Computed values

With r2SCAN, we obtain for Cd2STe (R3m) a lowest ω_opt(Γ) (< 0 if imaginary) of 23.28 1/cm.
Calculations on Cd4Zn2Se2Te3S (P1) with PBEsol yield a lowest ω_opt(Γ) (< 0 if imaginary) of 33.99 1/cm.
With optB88-vdW, we obtain for hexagonal-diamond germanium (P6_3/mmc, no. 194) (+1.2% isotropic strain within the (11-20) plane) a lowest ω_opt(Γ) (< 0 if imaginary) of 51.29 1/cm.
With r2SCAN+D3(BJ), we obtain for Hf2TiS2Se4 (P3m1, no. 156) (-3% isotropic strain within the (0001) plane) a lowest ω_opt(Γ) (< 0 if imaginary) of 19.98 1/cm.
Calculations on tantalum digermanide (P6_222, no. 180) (under 20 GPa pressure) with PET-OMAD-S (machine-learned potential) yield a lowest ω_opt(Γ) (< 0 if imaginary) of 106.5 1/cm.
With MACE-MPA-0+D3(BJ) (machine-learned potential), we obtain for InSbSe3 (Cmc2_1, no. 36) (uniaxial strain ε = -1.5% along [100]) a lowest ω_opt(Γ) (< 0 if imaginary) of 25.09 1/cm.
With N12, we obtain for Cu2SnS3 (Cc) (+1% uniaxial strain along [001]) a lowest ω_opt(Γ) (< 0 if imaginary) of 58.35 1/cm.
With PBEsol, we obtain for BeCdSi2Bi4 (I-4, no. 82) a lowest ω_opt(Γ) (< 0 if imaginary) of 31.34 1/cm.
With PBEsol, we obtain for PNO (Cc) (+3% biaxial strain in the (001) plane) a lowest ω_opt(Γ) (< 0 if imaginary) of 192.8 1/cm, a lattice thermal conductivity (κ_xx + κ_yy + κ_zz)/3 at 300 K of 33.00 W m-1 K-1 and a lattice thermal conductivity (κ_xx + κ_yy + κ_zz)/3 at 300 K with one isotope per element of 33.03 W m-1 K-1.
With r2SCAN, we obtain for MgIn2SeS3 (P1, no. 1) (uniaxial strain ε = +2.4% along [100]) a lowest ω_opt(Γ) (< 0 if imaginary) of 78.15 1/cm, a mean electronic dielectric constant ε_∞ of 5.063 and an isotropically averaged refractive index n(λ → ∞) of 2.250.
With PBEsol, we obtain for Rb4AuHCl2 (P2/m, no. 10) a lowest ω_opt(Γ) (< 0 if imaginary) of 29.88 1/cm, a mean electronic dielectric constant ε_∞ of 2.890 and an isotropically averaged refractive index n(λ → ∞) of 1.700.
With HISS, we obtain for K2InH5 (P4/mmm, no. 123) a lowest ω_opt(Γ) (< 0 if imaginary) of 70.07 1/cm.
With LDA, we obtain for γ-MoC (P-6m2) a lowest ω_opt(Γ) (< 0 if imaginary) of 560.3 1/cm.
Calculations on alpha-SnO (P4/nmm) (-3% uniaxial strain along [110]) with HSE06+D3(BJ) yield a lowest ω_opt(Γ) (< 0 if imaginary) of 120.5 1/cm.
With PET-OMat-S (machine-learned potential), we obtain for CaMg2Ag2 (I4/mmm, no. 139) (+1% isotropic strain within the (100) plane) a lowest ω_opt(Γ) (< 0 if imaginary) of 74.81 1/cm.
With r2SCAN, we obtain for GaAl4N5 (Immm) (+1.5% uniaxial strain along [010]) a lowest ω_opt(Γ) (< 0 if imaginary) of 167.4 1/cm, a lattice thermal conductivity (κ_xx + κ_yy + κ_zz)/3 at 300 K of 27.49 W m-1 K-1 and a lattice thermal conductivity (κ_xx + κ_yy + κ_zz)/3 at 300 K with one isotope per element of 27.64 W m-1 K-1.
With SevenNet-l3i5 (machine-learned potential), we obtain for L12 TiPd3 (Pm-3m) (-1% biaxial strain in the (001) plane) a lowest ω_opt(Γ) (< 0 if imaginary) of 56.12 1/cm.
With HSE06, we obtain for Ba5Sb2OS (P4/mmm) a lowest ω_opt(Γ) (< 0 if imaginary) of -67.54 1/cm.
With r2SCAN, we obtain for Co2NiAl (P4/mmm, no. 123) (under 6 GPa pressure) a lowest ω_opt(Γ) (< 0 if imaginary) of 193.0 1/cm.
Calculations on Mo3Ni2 (C2/m, no. 12) with SevenNet-l3i5 (machine-learned potential) yield a lowest ω_opt(Γ) (< 0 if imaginary) of 85.70 1/cm.
Calculations on ordered GaSe0.75S1.25 (P1, no. 1) (-2.4% isotropic strain within the (001) plane) with PBEsol yield a lowest ω_opt(Γ) (< 0 if imaginary) of 50.67 1/cm.
Calculations on ordered InP0.6Sb0.4 (R3m, no. 160) with PBEsol yield a lowest ω_opt(Γ) (< 0 if imaginary) of 25.94 1/cm.
With SevenNet-l3i5 (machine-learned potential), we obtain for ScCdGaAl (Pmmm, no. 47) a lowest ω_opt(Γ) (< 0 if imaginary) of 82.60 1/cm.
Calculations on Hf3In2Al (P4/mmm, no. 123) with MACE-MPA-0 (machine-learned potential) yield a lowest ω_opt(Γ) (< 0 if imaginary) of 62.70 1/cm.
Calculations on CuAu2NiIn (P3m1, no. 156) (fixed CuAu2AgIn cell) with SevenNet-0 (machine-learned potential) yield a lowest ω_opt(Γ) (< 0 if imaginary) of 25.50 1/cm.
With PET-MAD-S 1.6 (machine-learned potential), we obtain for CsRbMg2P2 (P4mm) a lowest ω_opt(Γ) (< 0 if imaginary) of 66.08 1/cm, a lattice thermal conductivity (κ_xx + κ_yy + κ_zz)/3 at 300 K of 3.028 W m-1 K-1, a basal-plane (⊥ c) lattice thermal conductivity at T = 300 K of 4.149 W m-1 K-1, a c-axis lattice thermal conductivity at 300 K of 0.786 W m-1 K-1 and a lattice thermal conductivity (κ_xx + κ_yy + κ_zz)/3 at 300 K with one isotope per element of 3.064 W m-1 K-1.
With PET-OMAD-S (machine-learned potential), we obtain for TiIn3N4 (Pm) a lowest ω_opt(Γ) (< 0 if imaginary) of 74.98 1/cm.
Calculations on In2Ga2PSb3 (Cm) (at 6 GPa) with PBEsol yield a lowest ω_opt(Γ) (< 0 if imaginary) of 22.93 1/cm.
With PET-OMat-S+D3(BJ) (machine-learned potential), we obtain for ordered WS1.5Te0.5 (P3m1, no. 156) (uniaxial strain ε = +2% along [11-20]) a lowest ω_opt(Γ) (< 0 if imaginary) of 24.20 1/cm.
Calculations on RhPdCuAl (F-43m, no. 216) (under 12 GPa pressure) with r2SCAN yield a lowest ω_opt(Γ) (< 0 if imaginary) of 202.5 1/cm.
Calculations on Hg4Se3Te (R3m) (-1.2% biaxial strain in the (11-20) plane) with PET-MAD-S 1.6 (machine-learned potential) yield a lowest ω_opt(Γ) (< 0 if imaginary) of 13.85 1/cm.
With PBEsol, we obtain for Ba2FeAgO6 (Fm-3m) (remark: not the ground state) a lowest ω_opt(Γ) (< 0 if imaginary) of 80.54 1/cm.